PBEsol ΔSCF on r²SCAN+rVV10 geometries run on clean m-HfO2(-111), C atom (bonded to 3 H and N; one of 2 alike) of intact adsorbed HNMe2, at a coverage of 0.76/nm² (remark: its lab check passed, but had no case like this) finished: C 1s binding energy (referenced to the vacuum level of the adsorbate-free surface, calibrated to one measured line) = 291.26 eV
PBEsol ΔSCF on r²SCAN+rVV10 geometries run on hydroxylated α-Al2O3(0001) termination with 15.3 μ-OH/nm², C atom (in a molecule with no bond to the surface; bonded to 3 H and N; one of 2 alike) of intact adsorbed SiMe3(NMe2), at a coverage of 0.73/nm² (remark: its lab check passed, but had no case like this) finished: C 1s binding energy (referenced to the vacuum level of the adsorbate-free surface, calibrated to one measured line) = 290.36 eV
HSE06 ΔSCF on r²SCAN+rVV10 geometries run on a-InGaZnO4 (6.9 OH/nm²), C atom (in C6H17HfN2O; bonded to 3 H and N; C-N 1.47 Å) of the adsorbed product of the step O-Hf(NEtMe)3* + H2O → O-Hf(NEtMe)2(OH)* + HNEtMe (earlier: Hf(NEtMe)4 binds at O-H and loses NEtMe as HNEtMe), at a coverage of 0.86/nm² (remark: its lab check passed, but had no case like this; one small patch, and a learned potential made the glass; the surface is metastable, as it has a lower form; the product may have lower forms) finished: C 1s binding energy (referenced to the vacuum level of the adsorbate-free surface, calibrated to one measured line) = 290.03 eV
PBEsol ΔSCF on r²SCAN+rVV10 geometries run on α-cristobalite SiO2(101) with 4.9 single silanols per nm², C atom (in C3H8O3V; bonded to 3 H and C; one of 2 alike) of the adsorbed product of the step O-VO(OiPr)2* + H2O → O-VO(OH)(OiPr)* + iPrOH (earlier: VO(OiPr)3 binds at O-H and loses OiPr as iPrOH), coverage 0.61 per nm² (remark: its lab check passed, but had no case like this; the product may have lower forms) finished: C 1s binding energy (referenced to the vacuum level of the adsorbate-free surface, calibrated to one measured line) = 290.08 eV
RPBE ΔSCF on r²SCAN+rVV10 geometries run on TiN(111) slab capped by a complete layer of NH in place of the next N plane, C atom (in C7H13N2Ti; bonded to 3 H and N; one of 2 alike) of the adsorbed product of the step N-Ti(C5H5)(NMe2)2* + NH3 → N-Ti(C5H5)(NH2)(NMe2)* + HNMe2 (earlier: TiCp(NMe2)3 binds at N-H and loses NMe2 as HNMe2), at a coverage of 1.08/nm² (remark: its lab check passed, but had no case like this; an idealized termination; the product may have lower forms; the hole is probably overscreened in this small cell) finished: C 1s BE (vs. EF, one-point calibration to experiment) = 286.36 eV
r²SCAN ΔSCF on r²SCAN+rVV10 geometries run on adsorbate-free W(110), C atom (bonded to 3 H and C) of intact adsorbed Si(nPr)Cl3, at a coverage of 0.88/nm² (remark: its lab check passed, but had no case like this; at best metastable, as a reacted form is lower) finished: C 1s BE (vs. EF, one-point calibration to experiment) = 284.75 eV
PBEsol ΔSCF on r²SCAN+rVV10 geometries run on bare Pnma-NiSi(010) (shortest cell edge along b), C atom (bonded to 3 H and Al; one of 2 alike) of intact adsorbed AlHMe2, at a coverage of 0.89/nm² (remark: its lab check passed, but had no case like this; the thin slab distorts; the surface is metastable, as it has a lower form; partly dissociated, with a bond stretched by over 18%; at best metastable, as a reacted form is lower) finished: C 1s BE (vs. EF, one-point calibration to experiment) = 283.28 eV
PBEsol ΔSCF on r²SCAN+rVV10 geometries run on adsorbate-free Cu(111), C atom (bonded to 3 H and N; one of 6 alike) of intact adsorbed Sb(NMe2)3, at a coverage of 1.14/nm² (remark: its lab check passed, but had no case like this) finished: C 1s BE (vs. EF, one-point calibration to experiment) = 284.91 eV
PBEsol ΔSCF on r²SCAN+rVV10 geometries run on clean m-ZrO2(-111), C atom (bonded to 3 H and C; one of 3 alike) of intact adsorbed dicobalt hexacarbonyl tert-butylacetylene, at a coverage of 0.75/nm² (remark: its lab check passed, but had no case like this; at best metastable, as a reacted form is lower) finished: C 1s binding energy (referenced to the vacuum level of the adsorbate-free surface, calibrated to one measured line) = 289.34 eV
PBEsol ΔSCF on r²SCAN+rVV10 geometries run on bare Ge(100), with buckled dimers (p(2×2)), C atom (in C4H12NSi; bonded to 3 H and C; one of 2 alike) of the adsorbed product of the step SiH2(NEt2)2 → SiH2(NEt2)* + NEt2*, coverage 0.78 per nm² (remark: its lab check passed, but had no case like this; the product may have lower forms) finished: C 1s binding energy (referenced to the vacuum level of the adsorbate-free surface, calibrated to one measured line) = 289.11 eV
HSE06 ΔSCF on r²SCAN+rVV10 geometries run on bare AlN(10-10), C atom (in C2H6N; bonded to 3 H and N; C-N 1.45 Å) of reacted HfCp(NMe2)3 (split into C9H17HfN2 (on Al and N) and C2H6N (on Al)), coverage 0.59 per nm² (remark: its lab check passed, but had no case like this; other products may be lower) finished: C 1s binding energy (referenced to the vacuum level of the adsorbate-free surface, calibrated to one measured line) = 289.92 eV
HSE06 ΔSCF on r²SCAN+rVV10 geometries run on hydroxylated hexagonal La2O3(0001), with 10.0 OH per nm², C atom (in C2H3O2; bonded to 3 H and C) of the adsorbed product of the step OH* + AcOH → OAc* + H2O, coverage 0.83 per nm² (remark: its lab check passed, but had no case like this; one of several forms of this termination; the surface is metastable, as it has a lower form; the product may have lower forms; a little less sure, as it converged slowly) finished: C 1s binding energy (referenced to the vacuum level of the adsorbate-free surface, calibrated to one measured line) = 289.84 eV
r²SCAN ΔSCF on r²SCAN+rVV10 geometries run on clean β-Si3N4(10-10) surface, C atom (in C6H17HfN3; bonded to 3 H and N; 3.3 Å above the adsorbate-free surface's top heavy atom; one of 2 alike) of reacted Hf(NMe2)4 (split into C6H17HfN3 (on N and Si), H (on N) and C2H6N (on Si)), at a coverage of 0.76/nm² (remark: its lab check passed, but had no case like this; other products may be lower) finished: C 1s binding energy (referenced to the vacuum level of the adsorbate-free surface, calibrated to one measured line) = 291.56 eV
PBEsol ΔSCF on r²SCAN+rVV10 geometries run on uncovered (111) face of In2O3 in its bixbyite form, C atom (bonded to 3 H and N; C-N 1.46 Å; one of 5 alike) of intact adsorbed HfCp(NMe2)3, at a coverage of 0.56/nm² (remark: its lab check passed, but had no case like this; at best metastable, as a reacted form is lower) finished: C 1s binding energy (referenced to the vacuum level of the adsorbate-free surface, calibrated to one measured line) = 290.99 eV